DFT results

PbF4 (lead tetrafluoride) (C2/c, #15) was studied in rev-vdW-DF2, where its formation energy equals -1.87 eV per atom. Experimentally, PbF4 (I4/mmm) has a formation enthalpy of -930.7 kJ/mol (298 K).

Ba2CuFeO3S (P4/nmm) was studied in PBEsol, where its electronic density of states near the Fermi level (within about 0.4 eV) equals 0.388 states/eV per atom, its spin polarisation near the Fermi level equals -65.37 % and its maximum atom-resolved spin moment equals 3.558 μ_B.

BaZnGe2O6 (R-3, #148) was studied in MACE-MPA-0 (machine-learned potential) (remark: without LO-TO splitting), where its highest phonon wavenumber at q = 0 (without LO–TO splitting) equals 596 cm⁻¹.

Within r²SCAN, PbGe2SSe2 (Imm2) (at 2 GPa) is found to have a longest S bond length in the first coordination shell of 2.856 Å and a volume strain ε_V of -4.948 %.